DFT results

| formula | symmetry | theory | screening parameter [Å⁻¹] |
|---|---|---|---|
| SmAgS2 | R-3m | a fit to the RPA's screening (on r2SCAN's bands) | 1.32 |
| Cs2NbO3F | Cm | a fit to the RPA's screening (on r2SCAN's bands) | 1.35 |
| monoclinic ordered CsI2.5Br0.5 | Cm, no. 8 | a fit to the RPA's screening (on r2SCAN's bands) | 1.11 |
| tetragonal NaMgAs | P4/nmm, no. 129 | a fit to the RPA's screening (on r2SCAN's bands) | 1.08 |
| orthorhombic Sb2O3 | Pccn, no. 56 | a fit to the RPA's screening (on r2SCAN's bands) | 1.28 |
| cubic Cs2AgYF6 | Fm-3m, no. 225 | a fit to the RPA's screening (on r2SCAN's bands) | 1.36 |
| rhombohedral ScInBr6 | R3, no. 146 | a fit to the RPA's screening (on r2SCAN's bands) | 1.20 |
| tetragonal NaAlTe2 | I4/mcm, no. 140 | a fit to the RPA's screening (on r2SCAN's bands) | 1.13 |
| gamma′-GaSe | - | a fit to the RPA's screening (on r2SCAN's bands) | 1.20 |